Q: What does HSE06 ΔSCF on r²SCAN+rVV10 geometries give for a C atom (in C8H25MoN4; bonded to 3 H and N; one of 8 alike) of reacted Mo(NMe2)4 (turned into C8H25MoN4 (with H from the slab, on O)) on amorphous SiO2 with 4.1 OH groups/nm² (coverage 0.69 per nm²) (remark: its lab check passed, but had no case like this; one small patch, and a learned potential made the glass; the surface is metastable, as it has a lower form; other products may be lower)?
A: The binding energy Eb of the carbon 1s level with respect to the vacuum level of the surface without adsorbates (calibrated to one measured line) is 290.34 eV.

Q: What does PBEsol ΔSCF on r²SCAN+rVV10 geometries give for a C atom (in CO; bonded to O, and to 3 Mo of the surface) of the adsorbed product of the step CoCp(CO)2 → Co(C5H5)(CO)* + CO* on bare (110)-oriented molybdenum surface (coverage 0.89 per nm²) (remark: its lab check passed, but had no case like this; the product may have lower forms)?
A: The C 1s BE (vs. EF, one-point calibration to experiment) is 284.75 eV.